Calculated properties

Formula, Symmetry, System, Theory, Remark, Result
C6F8O4, #2, under 3 GPa, rVV10, -, change in volume -13.32 %
ordered Ba0.5Sr0.5Co2P4, #123, under 6 GPa, PBEsol+DMFT, -, largest lasting moment of a d shell in the paramagnet 0.154 μB; largest instantaneous moment of a d shell 1.336 μB; mass enhancement of the quasiparticles 1.245
Ba2Au4InSi3 (barium gold indium silicide), #115, -, mBEEF, -, volume 22.0 Å³ per atom
intermetallic Co3Pd2Fe3, #156, -, GGA-PBEsol, -, magnetic moment 1.67 μB per atom
NaHg2GaS4, I-42m, "+2.25% biaxial strain in the (001) plane, other dimensions held", HSE06, -, theoretical band gap 1.54 eV
LiGaTe2, I4/mcm, -, vdW-DF-cx, -, formation energy -0.56 eV per atom
Fe3AlSiGe, #129, -, r²SCAN, -, density of states within about 0.4 eV of the Fermi level 0.592 states/eV per atom; energy relative to the P4/mmm order -1.220 meV/atom
SnSb3 (tin antimonide), #166, -, TASK, -, density of states within about 0.2 eV of the Fermi level 0.252 states/eV per atom
Sr2CaCoS6 (strontium calcium cobalt sulfide), #14, nonmagnetic calculation, HSE06, -, volume 21.8 Å³ per atom
intermetallic Ag5Pt4Ni, #47, -, HSE06, -, density of states within about 0.2 eV of the Fermi level 0.290 states/eV per atom; spin polarisation near the Fermi level -1.61 %; largest spin moment on one atom 0.968 μB
intermetallic Au9InSn2, #187, +1.5% biaxial strain parallel to (0001), r²SCAN, -, theoretical band gap 0.00 eV
intermetallic TaMo6, #139, -, r2SCAN+SOC, doubtful: it includes the strain energy of another functional's geometry, formation energy -0.08 eV per atom